DFT results

elementary step cyclo[C(C(C)(CH3))CHCHC(CH2)CHCH]* -> cyclo[C(C(C)(CH2))CHCHC(CH2)CHCH]* + H* on the Ru(0001) surface
functional: RPBE//rev-vdW-DF2
remark: not checked against measurements
ΔE_rxn (species adsorbed separately): 0.24 eV

amorphous Al2O3 with 7.2 OH per nm², reaction [C2H5O]* + HfCl4 → Cl* + [C2H5O]HfCl3 at a full inhibitor layer of ethanol (bound by EtOH + OH* → C2H5O* + H2O; 5.4 per nm²), less one molecule per cell,, 1.11 nm² cell
functional: HSE06-D3(BJ)//r2SCAN+rVV10
remark: not checked against measurements; one patch of a glass that a learned potential made; the slab has a lower form
reaction energy from the separated reactants to the separated products: 0.12 eV

decomposition step of surface-bound cyclic C(CHCH3)CHCH(O)CHCHCH to cyclic C(CHCH2)CHCH(O)CHCHCH plus adsorbed H on Mo(111)
functional: r2SCAN+rVV10//rev-vdW-DF2
remark: not checked against measurements
ΔE_rxn (species adsorbed separately): -0.46 eV

bare TiN(100), reaction [C4H7O]* + Mo(PhEt)2 → [C4H7O]Mo(PhEt)* + PhEt (Mo(PhEt)2 = bis(ethylbenzene)molybdenum) at a full inhibitor layer of butanal (bound by butanal → C4H7O* + ½ H2; 5.6 per nm²), less one molecule per cell,, 1.78 nm² cell
functional: rev-vdW-DF2//r2SCAN+rVV10
remark: not checked against measurements
reaction energy from the separated reactants to the separated products: 1.41 eV

vitreous Ta2O5, reaction Ta-O + H2O → Ta-OH + H-O of one molecule with one Ta-O bond, at one 2.05 Å bond picked as typical, with the attacked Ta bonded to 6 O, and the leaving O to 3 Ta at angles of 108° and 124° to the bond
functional: r2SCAN+rVV10
remark: this method missed its lab check on reaction energies; a learned potential made the glass; other bonds change too; the search is unsure in glasses with a metal; the attacked bond doesn't fully break
E(product) − E(empty glass) − E(free molecule): -0.15 eV

dissociation of adsorbed CCHCH2CHCCH2CH2CO into adsorbed CCHCH2CHCCHCH2CO and H on Ir(111)
functional: optB88-vdW//rev-vdW-DF2
remark: not checked against measurements
ΔE_rxn (species adsorbed separately): 0.01 eV

dried amorphous SiO2 surface exposing strained Si sites (free OH density 1.4 nm⁻²), reaction O-H* + B2H6 → O-B2H5* + H2, 1.45 nm² cell
functional: rev-vdW-DF2//r2SCAN+rVV10
remark: not checked against measurements; one patch of a glass that a learned potential made; other bonds change too; the gaseous product is hardly bound there; the slab has a lower form
ΔE_rxn (separated reactants → adsorbed products): 0.04 eV

Si(100)-(2×1) passivated with one F per dimer atom (two per dimer), etch step (*Ge)(*Si)SiF2 + F2(g) → (*Si)SiF3 + *GeF (F2 breaking the Si-Ge back bond; once the site has reacted with 1 F2; Ge in place of one of the site's Si neighbours), 1.18 nm² cell
functional: HSE06-D3(BJ)//r2SCAN+rVV10
remark: not checked against measurements; a ligand bridges two atoms, which the equation doesn't show
ΔE from the separated reactants to the product: -6.63 eV

surface decomposition of SiClOH* to SiOH* + Cl* on the Si termination of Mo5Si3(110)
functional: r2SCAN+rVV10//rev-vdW-DF2
remark: not checked against measurements
ΔE_rxn (species adsorbed separately): -0.34 eV

dissociation of adsorbed CH3C(O)O into adsorbed CH3CO and O on Cu(111)
functional: optB88-vdW//rev-vdW-DF2
remark: not checked against measurements
ΔE_rxn (species adsorbed separately): 1.59 eV

scission of surface-bound CCHCHCHCCHCH2CO into surface-bound CH2CHCCHCHCHC and CO on Rh(111)
functional: rev-vdW-DF2
remark: not checked against measurements
ΔE_rxn (species adsorbed separately): -0.89 eV

clean W(110) surface, reaction Mo(NtBu)2(NMe2)2 → Mo(NtBu)2(NMe2)* + NMe2* (Mo(NtBu)2(NMe2)2 = bis(tert-butylimido)bis(dimethylamido)molybdenum) at a full inhibitor layer of ethanol (bound by EtOH → C2H5O* + ½ H2; 6.7 per nm²), 1.48 nm² cell
functional: r2SCAN+rVV10
remark: not checked against measurements; a product has no bond to the surface, and might desorb; the inhibitors move aside, over an unknown barrier
ΔE_rxn (separated reactants → adsorbed products): 1.39 eV